monoclinic HfO2 in P21/c, interstitial H, charge 0, spin 1/2, about C1 symmetry, nucleus: O with 3 Hf at 2.04 to 2.14 Å and 1 H at 2.20 Å, 2.2 Å from the atom with the most spin by HSE06 (remark: this charge is never the stable one) -> principal component of A(¹⁷O) with the smallest absolute value -8.73 MHz, ¹⁷O principal hyperfine coupling constant (middle by magnitude) -8.84 MHz, ¹⁷O HFC principal value A_ii (greatest in magnitude) -41.3 MHz, core spin-polarisation contribution to A_iso(¹⁷O) 8.74 MHz
rutile SnO2 in P4_2/mnm, nitrogen-on-oxygen substitution complexed with an oxygen vacancy defect, charge +2, spin 1/2, about C2v symmetry, nucleus: O with 3 Sn at 2.04 to 2.07 Å, 3.45 Å from the atom with the most spin, mean of 2 alike by HSE06 -> principal component of A(¹⁷O) with the smallest absolute value 0.92 MHz, ¹⁷O principal hyperfine coupling constant (middle by magnitude) 1.02 MHz, ¹⁷O HFC principal value A_ii (greatest in magnitude) -1.22 MHz, core spin-polarisation contribution to A_iso(¹⁷O) 0.36 MHz
ordered Hf0.5Zr0.5O2 in Pc, lanthanum-on-zirconium substitution, polar orthorhombic phase, Hf and Zr in alternate (001) planes, charge +1, spin 1, about C1 symmetry, nucleus: O with 1 O at 2.08 Å, 1 Hf at 2.09 Å, 1 Zr at 2.13 Å and 1 La at 2.31 Å, 5.24 Å from the atom with the most spin by HSE06 (remark: a lower, rearranged state exists; the defect's images may have set the spin's place) -> principal component of A(¹⁷O) with the smallest absolute value 13.9 MHz, ¹⁷O principal hyperfine coupling constant (middle by magnitude) 14.2 MHz, ¹⁷O HFC principal value A_ii (greatest in magnitude) -117 MHz, core spin-polarisation contribution to A_iso(¹⁷O) 37.8 MHz
wurtzite ZnO in P6_3mc, silicon-on-zinc substitution complexed with a zinc vacancy defect, charge +1, spin 1/2, about C1 symmetry, nucleus: O with 4 Zn at 1.96 to 1.99 Å, 3.01 Å from the atom with the most spin by HSE06 -> principal component of A(¹⁷O) with the smallest absolute value 1.32 MHz, ¹⁷O principal hyperfine coupling constant (middle by magnitude) 1.38 MHz, ¹⁷O HFC principal value A_ii (greatest in magnitude) -16.1 MHz, core spin-polarisation contribution to A_iso(¹⁷O) 4.84 MHz
rutile TiO2, copper-on-titanium substitution, charge -2, spin 1/2, about C2h symmetry, nucleus: O with 2 Ti at 1.85 to 1.94 Å and 1 Cu at 1.97 Å, 1.97 Å from the atom with the most spin, mean of 2 alike by HSE06 -> principal component of A(¹⁷O) with the smallest absolute value -30.1 MHz, ¹⁷O principal hyperfine coupling constant (middle by magnitude) -30.7 MHz, ¹⁷O HFC principal value A_ii (greatest in magnitude) -63.0 MHz, core spin-polarisation contribution to A_iso(¹⁷O) 8.50 MHz
alpha-quartz SiO2 in P3221, Al on Si's site next to interstitial F, charge +1, spin 1/2, about C1 symmetry, nucleus: O with 1 Si at 1.66 Å and 1 Al at 1.74 Å, with the most spin by HSE06 (remark: a lower, rearranged state exists; HSE06, which gave the structure, may spread the hole too far) -> principal component of A(¹⁷O) with the smallest absolute value 50.0 MHz, ¹⁷O principal hyperfine coupling constant (middle by magnitude) 50.8 MHz, ¹⁷O HFC principal value A_ii (greatest in magnitude) -205 MHz, core spin-polarisation contribution to A_iso(¹⁷O) 71.5 MHz
bixbyite In2O3 in Ia-3, Na on In's site, charge -1, spin 1/2, on the In site with 6 O at a mean 2.18 Å, about C1 symmetry, nucleus: O with 4 In at 2.13 to 2.25 Å, 2.69 Å from the atom with the most spin by HSE06 (remark: this charge is never the stable one) -> principal component of A(¹⁷O) with the smallest absolute value 5.30 MHz, ¹⁷O principal hyperfine coupling constant (middle by magnitude) 5.77 MHz, ¹⁷O HFC principal value A_ii (greatest in magnitude) -27.2 MHz, core spin-polarisation contribution to A_iso(¹⁷O) 9.13 MHz
corundum (Al2O3), chlorine-on-oxygen substitution complexed with an aluminum vacancy defect, charge -1, spin 1/2, about C1 symmetry, nucleus: O with 4 Al at 1.85 to 2.08 Å, 2.31 Å from the atom with the most spin by HSE06 -> principal component of A(¹⁷O) with the smallest absolute value -9.06 MHz, ¹⁷O principal hyperfine coupling constant (middle by magnitude) -9.24 MHz, ¹⁷O HFC principal value A_ii (greatest in magnitude) -67.9 MHz, core spin-polarisation contribution to A_iso(¹⁷O) 15.9 MHz
InGaZnO4 in P2/m, tungsten-on-indium substitution complexed with a gallium vacancy defect, Ga and Zn ordered in rows, charge +2, spin 1, on the In site with 6 O at a mean 2.19 Å, about C1 symmetry, nucleus: O with 1 Ga at 1.88 Å and 1 Zn at 1.98 Å, 3.6 Å from the atom with the most spin by HSE06 -> principal component of A(¹⁷O) with the smallest absolute value 38.4 MHz, ¹⁷O principal hyperfine coupling constant (middle by magnitude) 38.8 MHz, ¹⁷O HFC principal value A_ii (greatest in magnitude) -147 MHz, core spin-polarisation contribution to A_iso(¹⁷O) 53.3 MHz
MgO in Fm-3m, B on Mg's site, charge 0, spin 1/2, about C3v symmetry, nucleus: O with 5 Mg at 1.96 to 2.06 Å, 2.76 Å from the atom with the most spin, mean of 3 alike by HSE06 -> principal component of A(¹⁷O) with the smallest absolute value -37.1 MHz, ¹⁷O principal hyperfine coupling constant (middle by magnitude) -37.2 MHz, ¹⁷O HFC principal value A_ii (greatest in magnitude) -51.1 MHz, core spin-polarisation contribution to A_iso(¹⁷O) 2.95 MHz
β-Si3N4 in P63/m, Si on N's site next to interstitial O, charge 0, spin 1/2, on the N site with 3 Si at a mean 1.74 Å, about C1 symmetry, nucleus: O with 2 Si at 1.63 to 1.65 Å, part of the defect, 2.8 Å from the atom with the most spin by HSE06 (remark: this charge is never the stable one) -> principal component of A(¹⁷O) with the smallest absolute value -11.8 MHz, ¹⁷O principal hyperfine coupling constant (middle by magnitude) -12.6 MHz, ¹⁷O HFC principal value A_ii (greatest in magnitude) -31.8 MHz, core spin-polarisation contribution to A_iso(¹⁷O) 4.67 MHz
HfSiO4 in I41/amd, vacancy of O, charge -1, spin 1/2, about Cs symmetry, nucleus: O with 1 Si at 1.69 Å and 2 Hf at 2.09 to 2.23 Å, 3.94 Å from the atom with the most spin, mean of 2 alike by HSE06 (remark: this charge is never the stable one) -> principal component of A(¹⁷O) with the smallest absolute value -9.61 MHz, ¹⁷O principal hyperfine coupling constant (middle by magnitude) -9.92 MHz, ¹⁷O HFC principal value A_ii (greatest in magnitude) -14.4 MHz, core spin-polarisation contribution to A_iso(¹⁷O) 0.79 MHz
m-ZrO2, oxygen self-interstitial, charge +1, spin 1/2, about C1 symmetry, nucleus: O with 1 O at 1.36 Å and 3 Zr at 2.19 to 2.79 Å, part of the defect and with the most spin by HSE06 (remark: this charge is never the stable one) -> principal component of A(¹⁷O) with the smallest absolute value 57.4 MHz, ¹⁷O principal hyperfine coupling constant (middle by magnitude) 59.4 MHz, ¹⁷O HFC principal value A_ii (greatest in magnitude) -252 MHz, core spin-polarisation contribution to A_iso(¹⁷O) 89.1 MHz
Si2N2O in Cmc2_1, boron-on-silicon substitution, charge 0, spin 1/2, about C1 symmetry, nucleus: O with 1 B at 1.45 Å and 1 Si at 1.62 Å, 2.45 Å from the atom with the most spin by HSE06 -> principal component of A(¹⁷O) with the smallest absolute value -10.5 MHz, ¹⁷O principal hyperfine coupling constant (middle by magnitude) -10.7 MHz, ¹⁷O HFC principal value A_ii (greatest in magnitude) -33.1 MHz, core spin-polarisation contribution to A_iso(¹⁷O) 5.91 MHz